{"compound": "NbB2", "space_group": "P6_3/mmc", "method": "PET-OMAD-S (machine-learned potential)", "cell volume per atom [Å³ per atom]": 10}
{"compound": "AlSr3O", "space_group": "Pm-3m", "method": "SevenNet-l3i5 (machine-learned potential)", "cell volume per atom [Å³ per atom]": 28}
{"compound": "Ga3Zn3Hf", "space_group": "R-3m", "method": "r2SCAN", "cell volume per atom [Å³ per atom]": 18}
{"compound": "IrSc6O12", "space_group": "R-3", "method": "r2SCAN", "cell volume per atom [Å³ per atom]": 11}
{"compound": "In4Bi3LaO12", "space_group": "Pm", "method": "PBEsol", "cell volume per atom [Å³ per atom]": 14}
{"compound": "Zr2HfS5Te", "space_group": "P1", "method": "rev-vdW-DF2", "cell volume per atom [Å³ per atom]": 24}
{"compound": "CoPTe", "space_group": "Pbca", "method": "r2SCAN+rVV10", "cell volume per atom [Å³ per atom]": 17}
{"compound": "VNbLu2O8", "space_group": "I-4m2", "method": "MACE-MPA-0 (machine-learned potential)", "cell volume per atom [Å³ per atom]": 14}
{"compound": "InRu3Nb2", "space_group": "P4/mmm", "method": "r2SCAN", "cell volume per atom [Å³ per atom]": 16}
{"compound": "TiHfZr7", "space_group": "P-6m2", "method": "HSE06", "cell volume per atom [Å³ per atom]": 22}
{"compound": "Ga2InMgRu8Fe4", "space_group": "I4/mmm", "method": "PBEsol", "cell volume per atom [Å³ per atom]": 13}
{"compound": "VZrNb16", "space_group": "C2/m", "method": "SevenNet-l3i5 (machine-learned potential)", "cell volume per atom [Å³ per atom]": 18}
{"compound": "Cd2CaSbBr3", "space_group": "P4/mmm", "method": "r2SCAN", "cell volume per atom [Å³ per atom]": 30}
{"compound": "MnPbBr4", "space_group": "P2/m", "method": "rVV10", "cell volume per atom [Å³ per atom]": 31}
{"compound": "Pb5MgTe3Se3", "space_group": "P4/mmm", "method": "r2SCAN", "cell volume per atom [Å³ per atom]": 31}
{"compound": "MoRbBr6", "space_group": "R-3m", "method": "PBEsol", "cell volume per atom [Å³ per atom]": 31}